Computed values

crystal & space group & system & theory & remark & result \\
\hline
alpha-Al$_{2}$O$_{3}$ & No. 167 & N$_{\mathrm{i}}$ defect, lowest-energy configuration for each charge state & DFT-r2SCAN & not checked against measurements & minimum principal component of the elastic dipole tensor, charge state -1, Fermi level at the valence band maximum (positive for expansion) 8.0 eV; middle of the three eigenvalues of the elastic dipole P, charge state q = -1, Fermi level pinned at the VBM, P > 0 for expansion 15.3 eV; elastic dipole tensor, max. principal value (q = -1, E$_{F}$ at VBM, > 0 for expansion) 24.1 eV \\
AlN & - & Pd$_{\mathrm{Al}}$ defect, lowest-energy configuration for each charge state & DD-r2SCAN & not checked against measurements & minimum principal component of the elastic dipole tensor, charge state -1, Fermi level at the valence band maximum (positive for expansion) 4.2 eV; middle of the three eigenvalues of the elastic dipole P, charge state q = -1, Fermi level pinned at the VBM, P > 0 for expansion 14.3 eV; elastic dipole tensor, max. principal value (q = -1, E$_{F}$ at VBM, > 0 for expansion) 18.5 eV \\
GaN & - & Pt$_{\mathrm{Ga}}$ defect, lowest-energy configuration for each charge state & DD-r2SCAN & not checked against measurements & minimum principal component of the elastic dipole tensor, charge state -1, Fermi level at the valence band maximum (positive for expansion) 4.9 eV; middle of the three eigenvalues of the elastic dipole P, charge state q = -1, Fermi level pinned at the VBM, P > 0 for expansion 4.9 eV; elastic dipole tensor, max. principal value (q = -1, E$_{F}$ at VBM, > 0 for expansion) 16.1 eV \\
InGaZnO4 & P2/m & interstitial Ag, with its cations ordered, in the lowest form on its migration path & DFT-PBEsol & a rival form or path lies close; not checked against measurements & minimum principal component of the elastic dipole tensor, charge state +1, Fermi level at the valence band maximum (positive for expansion) 17.1 eV; middle of the three eigenvalues of the elastic dipole P, charge state q = +1, Fermi level pinned at the VBM, P > 0 for expansion 17.8 eV; elastic dipole tensor, max. principal value (q = +1, E$_{F}$ at VBM, > 0 for expansion) 30.4 eV \\